DFT results

[transition-state theory on r²SCAN+rVV10 (no better than guessing on published processes)] clean W(110) vs. SiOCH modelled as methylated a-SiO₂ with 2.8 Si-CH₃/nm² and 1.4 OH/nm², initial uptake of bis(ethylcyclopentadienyl)ruthenium after the inhibitor acetylacetone (enol) (100 Pa; a full layer wherever it stays), under 10 Pa of precursor (remark: this method missed its lab check on sticking probabilities; first steps on ideal surfaces, not a film's selectivity; one patch of a glass that a learned potential made; the slab may have a lower form; this approach missed its lab check on selectivity; uptake on SiOCH may be too high; uptake on W(110) may be too high): log10 of the uptake selectivity for W(110) over SiOCH (ratio of rates) at 250 °C = 3.6, log10 of the uptake selectivity for W(110) over SiOCH (ratio of rates) at 350 °C = 2.1